InScS₂, (112̄0) thin film, approximately 7 Å thick, indexed in the ordered unit cell, with Te on the outermost S sites by DFT (PBEsol) → average nearest-neighbour interatomic distance 2.679 Å, distance between the outermost atomic planes 6.509 Å, separation between a replacement atom and the closest atom in the rest of the thin film 2.772 Å